DFT results

Crystal; Space group; System; Theory; Remark; Result
B-Ta2O5; #15; magnesium on the tantalum site; DD-RSH-CAM; this charge state isn't settled; "r_min(Mg–O), charge state q = +1 1.99 angstrom; Mg dopant offset from the lattice site at q = +1 0.32 angstrom; r_min(Mg–O), charge state q = 0 1.98 angstrom; Mg dopant offset from the lattice site at q = 0 0.39 angstrom; r_min(Mg–O), charge state q = -2 1.99 angstrom; Mg dopant offset from the lattice site at q = -2 0.15 angstrom"
bixbyite In2O3; #206; magnesium on the indium site, on the 24d site with 6 O neighbours at a mean 2.19 Å; hybrid DFT (HSE06); this charge state isn't settled; "r_min(Mg–O), charge state q = +3 1.96 angstrom; Mg dopant offset from the lattice site at q = +3 0.46 angstrom; r_min(Mg–O), charge state q = +1 2.07 angstrom; Mg dopant offset from the lattice site at q = +1 0.22 angstrom; r_min(Mg–O), charge state q = -1 2.09 angstrom; Mg dopant offset from the lattice site at q = -1 0.01 angstrom"
triclinic ordered Hf0.5Zr0.5O2; #2; magnesium in an interstitial position, an ordered alloy; hybrid DFT (HSE06); "the guest may have taken a host atom's site; this charge state isn't settled"; r_min(Mg–O), charge state q = -2 1.94 angstrom
ferroelectric NbLiO3; #161; magnesium on the lithium site; DFT (r2SCAN); this charge state isn't settled; "r_min(Mg–O), charge state q = 0 2.01 angstrom; Mg dopant offset from the lattice site at q = 0 0.05 angstrom"
Si2ON2; Cmc21; interstitial Mg; hybrid DFT (HSE06); this charge state isn't settled; r_min(Mg–O), charge state q = -2 1.93 angstrom
tetragonal TiPbO3; -; magnesium in an interstitial position; DD-RSH-CAM; -; "r_min(Mg–O), charge state q = +2 1.92 angstrom; r_min(Mg–O), charge state q = +1 1.92 angstrom"
B-Nb2O5; -; magnesium on the niobium site; DFT (r2SCAN); -; "r_min(Mg–O), charge state q = -1 1.94 angstrom; Mg dopant offset from the lattice site at q = -1 0.18 angstrom; r_min(Mg–O), charge state q = -3 1.98 angstrom; Mg dopant offset from the lattice site at q = -3 0.13 angstrom"
wurtzite BeO; -; magnesium in an interstitial position; DFT (r2SCAN); the guest may have taken a host atom's site; r_min(Mg–O), charge state q = 0 1.87 angstrom
LiNbO3-type TaLiO3; -; magnesium on the lithium site; DFT (r2SCAN); -; "r_min(Mg–O), charge state q = 0 2.00 angstrom; Mg dopant offset from the lattice site at q = 0 0.07 angstrom"
orthorhombic ZrPbO3; -; magnesium on the lead site, on the 4g site with 4 O neighbours at a mean 2.50 Å; DD-RSH-CAM; -; "r_min(Mg–O), charge state q = +2 1.97 angstrom; Mg dopant offset from the lattice site at q = +2 0.51 angstrom; r_min(Mg–O), charge state q = 0 1.96 angstrom; Mg dopant offset from the lattice site at q = 0 0.50 angstrom; r_min(Mg–O), charge state q = -2 1.97 angstrom; Mg dopant offset from the lattice site at q = -2 0.52 angstrom"
cubic Y2O3; Ia-3; interstitial Mg; DFT (r2SCAN); this charge state isn't settled; "r_min(Mg–O), charge state q = +1 1.90 angstrom; r_min(Mg–O), charge state q = 0 1.88 angstrom"
α-Al2O3; #167; magnesium in an interstitial position; DD-RSH-CAM; -; "r_min(Mg–O), charge state q = +2 1.94 angstrom; r_min(Mg–O), charge state q = +1 2.01 angstrom; r_min(Mg–O), charge state q = 0 1.95 angstrom"
rhombohedral GaInZnO4; #160; magnesium on the indium site; DFT (r2SCAN); -; "r_min(Mg–O), charge state q = +1 2.00 angstrom; Mg dopant offset from the lattice site at q = +1 0.25 angstrom; r_min(Mg–O), charge state q = 0 2.11 angstrom; Mg dopant offset from the lattice site at q = 0 0.04 angstrom; r_min(Mg–O), charge state q = -1 2.14 angstrom; Mg dopant offset from the lattice site at q = -1 0.00 angstrom"
β-Ga2O3; #12; magnesium on the gallium site, on the 4i site with 6 O neighbours at a mean 2.00 Å; DFT (r2SCAN); -; "r_min(Mg–O), charge state q = 0 1.97 angstrom; Mg dopant offset from the lattice site at q = 0 0.09 angstrom; r_min(Mg–O), charge state q = -1 1.99 angstrom; Mg dopant offset from the lattice site at q = -1 0.01 angstrom"
monoclinic HfO2; #14; magnesium on the hafnium site; DFT (r2SCAN); this charge state isn't settled; "r_min(Mg–O), charge state q = +1 2.04 angstrom; Mg dopant offset from the lattice site at q = +1 0.42 angstrom"
rutile SnO2; #136; magnesium on the tin site; DD-RSH-CAM; this charge state isn't settled; "r_min(Mg–O), charge state q = +2 1.90 angstrom; Mg dopant offset from the lattice site at q = +2 0.35 angstrom; r_min(Mg–O), charge state q = +1 1.93 angstrom; Mg dopant offset from the lattice site at q = +1 0.37 angstrom; r_min(Mg–O), charge state q = -1 2.02 angstrom; Mg dopant offset from the lattice site at q = -1 0.13 angstrom"